| Compound | Space group | Theory | Remark | Enthalpy of formation [eV per atom] |
|---|---|---|---|---|
| InHBrI | #160 | RPA@r²SCAN | doubtful: it includes the strain energy of another functional's geometry | -0.1 |
| TaTi₂N₃ | #155 | HSE06 | doubtful: it includes the strain energy of another functional's geometry | -1.4 |
| CaBa₂Br₆ | #166 | LDA | - | -2.4 |
| BePb2S3 | Immm | optPBE-vdW | doubtful: it includes the strain energy of another functional's geometry | -0.5 |
| BaRhAg2 | R3m | HSE06 | doubtful: it includes the strain energy of another functional's geometry | -0.1 |
| MgZrPdAg | #216 | optB86b-vdW | - | -0.4 |
| Ta2WSi6 | C222 | r²SCAN+SOC | - | -0.4 |
| BeCdSe2 | P-4m2 | r2SCAN | - | -0.8 |
| SrZrPt₂ | #123 | r2SCAN | - | -1.0 |
| La₂C₂P₄ClF | #6 | PBEsol | - | -0.8 |
| SrMgPd₂Zn | #119 | LDA | doubtful: it includes the strain energy of another functional's geometry | -0.5 |
| ScCuIn | #194 | r2SCAN | - | -0.4 |
| WMo₂Cr | #216 | r2SCAN | - | 0.1 |
| CsLi₂Sb | #59 | SevenNet-0 (machine-learned potential) | - | -0.6 |
| ZrMo3CN3 | P3m1 | r2SCAN | - | -0.6 |
| ScWV₄ | #216 | PET-OMAD-S (machine-learned potential) | - | 0.1 |
| LaCu2P2 | I4/mmm | HSE06 | - | -0.8 |
| Cu2Rh3Al5 | P4/mmm | MACE-MPA-0 (machine-learned potential) | - | -0.7 |
| HgPbSn₂Te₄ | #10 | LDA | - | -0.2 |
| HgBe₄Se₂Te₃ | #160 | SevenNet-0 (machine-learned potential) | - | -0.4 |
| Zn₃SnS₄ | #123 | HSE06 | - | -0.5 |
| MoRu₄Co | #146 | r2SCAN | - | 0.1 |
| Mo₂Si₃C₅ | #160 | r2SCAN | - | 0.0 |
| BaBiBS₄ | #12 | WC | doubtful: it includes the strain energy of another functional's geometry | -1.0 |